Q: What does DFT (LDA) give for the (10-10) surface of β-Cr2N (space group P-31m) (4.1 Å film)?
A: The electron work function is 4.1 eV.
As measured, Cr2N (P-31m) has a work function of 3.45 eV (film, ion-plasma coating, glow-discharge cleaned, contact potential difference).